Calculated properties

At the LDA level, FeIr2Ge in Fm-3m shows a density of states N(E) averaged over approximately EF ± 0.2 eV of 1.493 states/eV per atom, an avg. Fermi velocity vF of 1.949 10⁵ m/s, a spin polarization P close to the Fermi level of -64.74 % and a largest local spin magnetic moment μ_spin of 2.840 μB. According to r2SCAN, ordered Mo₀.₅W₀.₅Pt₂ in C2/m (under biaxial strain of +1.6% in the (100) plane) has a density of states N(E) averaged over approximately EF ± 0.2 eV of 0.561 states/eV per atom, an energy relative to the unstrained structure of 13.76 meV/atom and a mean in-plane stress σ∥ (positive = tensile) of 8.721 GPa.